DFT results

According to evGW0, H3 K3 Pd1 in P4/mmm, No. 123 has a theoretical band-gap energy of 2.29 eV.
According to r2SCAN, of the electrons alone, at long wavelengths, Ag1 P2 Sb1 Se6 in P2₁, No. 4 has a refraction index of 2.967 and an optical birefringence of 0.150.
According to r2SCAN, rutile-type ZrO₂ has a high-frequency relative permittivity of 4.67, a min. optical phonon freq. of 117 1/cm, a maximum phonon frequency ω_max at Γ (with NAC) of 779 1/cm, a highest principal index of refraction of 2.25 and a largest principal value of Z*(Zr) of 6.40 e. When ZrO2 (phase not stated) is measured, the electronic permittivity is 4.8 (refractive index squared).
At the PBEsol level, BaThSb2Se2 in Pm shows a formation enthalpy of -1.36 eV atom⁻¹.
At the r2SCAN+rVV10 level, Bi1 Cs1 S2 in R-3m, No. 166 shows a mean atomic volume of 30.1 A^3/atom.
At the r2SCAN level, B5 C1 Na1 in P4mm, No. 99 shows a theoretical band-gap energy of 1.41 eV.
At the rev-vdW-DF2 level, Br1 S4 Th1 Y1 in Pmm2, No. 25 shows a theoretical band-gap energy of 1.98 eV.
According to r2SCAN, Ba1 Pt1 Sb1 in P-6m2, No. 187 has a ρ_ph(300 K) along the best-conducting direction (r2SCAN) of 30.21 micro-ohm cm.
At the r2SCAN level, Sc2ZrS4 in C2/m shows a net magnetization of 0.00 μB per atom.
At the r2SCAN+rVV10 level, I1 In1 S4 Sb2 in C2/m, No. 12 shows a formation enthalpy of -0.47 eV atom⁻¹.
At the HSE06 level, Lu1 Na3 O5 Ti1 in C2, No. 5 shows a theoretical E_g^dir of 5.48 eV, a crystal density of 5.12 g/cm^3 and an energy relative to the most stable decomposition products of 59 meV atom⁻¹.
At the PBEsol level, Ca2 P2 Zn1 in Cmc2₁, No. 36 shows a net magnetization of 0.00 μB per atom.